{"formula": "reaction acac* + HI* → Hacac* + I* on Ru(0001)", "case": "Hacac: acetylacetone (enol), acac: acetylacetonate", "xc": "harmonic transition-state theory on RPBE//rev-vdW-DF2", "log10 of the reverse rate coefficient in s⁻¹ per surface site at 300 °C, for unit coverages of the reacting species": -2.6}
{"formula": "Ir thermal ALD process IrCl₃/O₂/NH₃ on Ir(111)", "case": "doses: 10 Pa for 2 s then 100 Pa for 10 s then 100 Pa for 10 s, with 5 s purges", "xc": "a mean-field microkinetic model on r2SCAN+rVV10//rev-vdW-DF2 (worse than guessing on published processes)", "remark": "this model missed its lab check; no growth of Ir; that may be false, as this functional puts deposition too far uphill", "net Ir deposition per ALD cycle at 200 °C [atoms/nm²]": 0.093}
{"formula": "gaseous Ru(CO)2(PMe3)", "case": "name: dicarbonyl(trimethylphosphine)ruthenium", "xc": "PBE0-D3(BJ)//ωB97X-D3(BJ)", "S–T gap E_triplet − E_singlet (without ZPVE) [eV]": 0.30}
{"formula": "gas-phase ion-pair formation e⁻ + AlMe(OAc) → Al(OAc)⁺ + CH3⁻ + e⁻", "xc": "PBE0-D3(BJ)//ωB97X-D3(BJ)", "remark": "not checked against measurements", "thermochemical threshold E_th(0 K) [eV]": 9.83}
{"formula": "alpha-quartz silica", "sg": "P3₂21", "case": "Al_{Si}–B_{Si} center, charge -1, spin 1/2, about C1 symmetry, nucleus: B with 4 O at 1.43 to 1.53 Å, part of the defect, 1.53 Å from the atom with the most spin", "xc": "HSE06", "remark": "HSE06, which gave the structure, may spread the hole too far", "nuclear quadrupole coupling constant of ¹¹B [MHz]": 0.97, "nuclear quadrupole coupling asymmetry η": 0.36, "site spin magnetisation (Voronoi-cell integration) [electrons]": -0.014, "s contribution to the site's PAW-sphere spin magnetisation [electrons]": -0.004, "site-projected net spin of p character (PAW sphere) [electrons]": -0.013}
{"formula": "gas-phase ion-pair formation e⁻ + BMe2(OtBu) → BMe2⁺ + OtBu⁻ + e⁻", "xc": "r2SCAN-D4//ωB97X-D3(BJ)", "remark": "not checked against measurements", "thermochemical threshold E_th(0 K) [eV]": 9.82}
{"formula": "a-InGaO (In:Ga = 3:1)", "case": "O atom (neighbours Ga at 1.83 Å (which has 4 O), In at 2.12 Å (5 O), In at 2.14 Å (6 O); 3.62 Å from the defect) at an O vacancy (charge 0; the missing O was bonded to 2 In and 1 Ga; nearest metals Ga at 1.6 Å, In at 2.0 Å, In at 2.6 Å, In at 2.9 Å and In at 3.7 Å)", "xc": "HSE06 on r2SCAN geometries", "remark": "such values missed their lab check; a learned potential made the glass", "¹⁷O QCC (C_Q) [MHz]": 5.81, "asymmetry parameter of the nuclear quadrupole interaction": 0.28}
{"formula": "AlH(CH₃)₂ dissociation into AlH(CH₃) and CH₃ on the Al-terminated (110) surface of γ-TiAl", "xc": "optB88-vdW//rev-vdW-DF2", "remark": "the same calculation in rev-vdW-DF2 missed its lab check; only an estimate, as no saddle converged", "activation barrier relative to the adsorbed reactant [eV]": 0.29, "E_TS − E(gas-phase reactant) [eV]": -1.21}
{"formula": "gas-phase dissociative electron attachment e⁻ + ZrF(NMe2)2 → ZrF(NMe2) + NMe2⁻", "xc": "PBE0-D3(BJ)//ωB97X-D3(BJ)", "remark": "not checked against measurements; a ground state's spin is unsure", "thermochemical threshold E_th(0 K) [eV]": 3.54}
{"formula": "Al₀.₂₅Ga₀.₇₅N(0001) with an overlayer of Al₂O₃", "case": "O atom (bonded to 3 Al at 1.71 to 1.87 Å; 2.9 Å from the defect's centre; 5.1 Å into the amorphous Al2O3 from the interface at the Ga face (0001) of Al0.25Ga0.75N) at an O vacancy (charge +2; 4.8 Å into the amorphous Al2O3 from the interface at the Ga face (0001) of Al0.25Ga0.75N) in a stack", "xc": "HSE06 ΔSCF", "remark": "atoms' shifts narrowly missed their lab check; one small model of the interface; the glass has partly ordered; includes a wider rearrangement of the stack", "change in the same atom's O 1s binding energy on introducing the defect [eV]": 1.50}
{"formula": "gas-phase DEA reaction WF₂Cl₄ + e⁻ → WFCl₄⁻ + F", "xc": "PBE0-D3(BJ)//ωB97X-D3(BJ)", "remark": "not checked against measurements", "thermochemical threshold E_th(0 K) [eV]": 0.75}
{"formula": "Cd-substituted polar orthorhombic ZrO₂ with Cd on 6.25% of cation sites and 3.12% of the O sites vacant to compensate it", "case": "stress-free, one SQS (Zr₃₀Cd₂O₆₂), homogeneous switching, polar layers become spacers and spacers become polar", "xc": "HSE06 on r2SCAN+rVV10 geometries", "calculated energy band gap (at the transition state) [eV]": 4.8}